According to GGA-PBEsol, a Li substitutional on Au in A15 AuTi3 (1 in 8) has a density of states N(E) averaged over approximately E_F ± 0.4 eV of 1.142 states/eV per atom. According to GGA-PBE, Au substituting for Pd in LiPdGa2 (Fm-3m) (1 in 8) (remark: doubtful: the k-mesh, or the interpolation on it, may be too coarse) has a density of states N(E) averaged over approximately E_F ± 0.4 eV of 0.239 states/eV per atom.